Compound	Symmetry	System	Functional	Remark	Result
bixbyite In₂O₃	Ia3̄	In vacancy defect adjacent to N on the O site (Vac_In–N_O), charge +1, spin 1/2, on the In site with 6 O at a mean 2.19 Å, about C1 symmetry, nucleus: In with 6 O at 2.11 to 2.39 Å, 3.55 Å from the atom with the most spin	PBEsol on HSE06 geometries	this charge is never the stable one	quadrupole coupling eQVzz/h of ¹¹⁵In 264 MHz; net spin on the atom (in its Voronoi cell) 0.004 electrons
InGaZnO₄	P2/m	Li on the Zn site adjacent to Li on the Zn site (Li_Zn–Li_Zn), Ga and Zn ordered in rows, charge -1, spin 1/2, about Cs symmetry, nucleus: In with 6 O at 2.14 to 2.26 Å, 3.06 Å from the atom with the most spin	DD-PBE0 on HSE06 geometries	-	quadrupole coupling eQVzz/h of ¹¹⁵In 220 MHz; net spin on the atom (in its Voronoi cell) -0.002 electrons
beta-Ga2O3	C2/m	In on Ga's site next to Mg on Ga's site, charge +1, spin 1, on the Ga site with 6 O at a mean 2.00 Å and the Ga site with 6 O at a mean 2.00 Å, about C1 symmetry, nucleus: In with 6 O at 2.07 to 2.20 Å, part of the defect, 3.66 Å from the atom with the most spin	HSE06 hybrid DFT	-	quadrupole coupling eQVzz/h of ¹¹⁵In 117 MHz; field-gradient asymmetry η 0.26; net spin on the atom (in its Voronoi cell) 0.000 electrons; net d spin on the atom (in its PAW sphere) 0.001 electrons
m-HfO₂	-	Sc on the Hf site adjacent to In on the Hf site (Sc_Hf–In_Hf), charge -1, spin 1/2, about C1 symmetry, nucleus: In with 7 O at 2.10 to 2.40 Å, part of the defect, 2.4 Å from the atom with the most spin	DD-PBE0 on HSE06 geometries	a lower, rearranged state exists	quadrupole coupling eQVzz/h of ¹¹⁵In 154 MHz; net spin on the atom (in its Voronoi cell) 0.002 electrons